First-principles data

H-passivated Si(111) slab, one H per top Si atom, with 0.9 HCl per square nanometre adsorbed on it, removal of one surface atom as SiCl(g), surface area of 1.15 nm² per cell by RPBE//r²SCAN+rVV10 (remark: not checked against measurements; a rebuilt layer, which a real surface needn't reach; an upper bound) => E$_{rem}$, lowest value among the sites found, any ligands sourced from the surface 5.18 eV
InGaZnO$_{4}$ (amorphous, OH-terminated, rearranged) with F substituted for OH at an areal density of 5.2 nm⁻², removal of one surface atom as GaF3(g), surface area of 1.16 nm² per cell by RPBE//r²SCAN+rVV10 (remark: not checked against measurements; an upper bound; one patch of a glass that a learned potential made) => E$_{rem}$, lowest value among the sites found, any ligands sourced from the surface 3.64 eV